DFT results

## Ir2 Ni15 Sc2 (space group R-3m, rhombohedral)
DFT-r2SCAN results
smallest nickel–nickel separation d_min: 2.33 Å
shortest Ni–Ir bond length: 2.48 Å
shortest Sc–Ir bond length: 2.84 Å

## At8 Fe3 (space group C2/m, monoclinic)
r²SCAN+rVV10 results
shortest Fe–At bond length: 2.59 Å

## O3 Pb1 Se1 (space group P21/c, monoclinic)
DFT-r2SCAN results
shortest Se–O bond length: 1.69 Å
shortest Pb–O bond length: 2.38 Å

## Ba3Mg4Au4 (space group I-43m)
DFT-r2SCAN results
shortest Mg–Au bond length: 2.70 Å
shortest Ba–Au bond length: 3.50 Å